r²SCAN+rVV10 run on PbHfF8 (space group Amm2) finished: density = 7.78 g/cm^3, decomposition energy (negative if stable) = 32 meV atom⁻¹, crystal binding energy relative to isolated atoms = 4.77 eV/atom
DFT (r2SCAN) run on cubic perovskite SrHfS₃ finished: density = 4.94 g/cm^3, decomposition energy (negative if stable) = 148 meV atom⁻¹, crystal binding energy relative to isolated atoms = 5.35 eV/atom
r²SCAN+rVV10 run on S1 V1 (space group Pmmn) finished: density = 4.39 g/cm^3, decomposition energy (negative if stable) = 112 meV atom⁻¹, crystal binding energy relative to isolated atoms = 5.23 eV/atom [measured: S1 V1 (hexagonal, P63/mmc): density = 4.89 g/cm³ (theoretical density)]
DFT (r2SCAN) run on Co1 Ga1 Ge1 (space group P4/nmm) finished: density = 7.85 g/cm^3, decomposition energy (negative if stable) = 0 meV atom⁻¹, crystal binding energy relative to isolated atoms = 3.95 eV/atom, DOS at EF = 0.30 per eV per atom